Computed values

When Re2U in Cmcm (+3% biaxial strain parallel to (001), zero out-of-plane strain) is calculated with HSE06 hybrid DFT, the DOS within ~0.4 eV of E_F is 0.914 states/eV per atom.
When Ga2Te3 in I41md is calculated with PET-MAD-S 1.6+D3(BJ) (machine-learned potential), the E_form is -0.37 eV/atom. Measurements on Ga2Te3 (α, F-43m) find a formation enthalpy of -239 kJ/mol.
We ran HSE06 hybrid DFT on SmLiS2 in P4/mmm (remark: doubtful) and found that its calculated E_g is 0.97 eV.
We ran r2SCAN meta-GGA on Pb3BaS4 in Cmmm and found that its elastic Debye temperature θ_D is 226.7 K.